According to r2SCAN meta-GGA, an Ag/GaAs(001) Schottky contact has an interfacial energy σ of 0.99 J/m².
According to r2SCAN meta-GGA, ScB2 on AlGaN2(000-1) has an interfacial energy σ of -1.03 J/m².
According to r2SCAN meta-GGA, a Pb/Ga2AsSb(110) Schottky contact has an interfacial energy σ of 0.48 J/m².
According to r2SCAN meta-GGA, a RhPb/diamond(111) Schottky contact has an interfacial energy σ of 3.81 J/m².
According to r2SCAN meta-GGA, a Pd2Ge/AlGaN2(000-1) Schottky contact has an interfacial energy σ of 2.19 J/m².
According to r2SCAN meta-GGA, PtSi on 4H-SiC(0001) has an interfacial energy σ of 1.30 J/m².
According to r2SCAN meta-GGA, a NiSi/Si(001) Schottky contact, with interfacial In has an interfacial energy σ of 1.38 J/m².
According to r2SCAN meta-GGA, an YSi/GaP(001) Schottky contact has an interfacial energy σ of -0.35 J/m².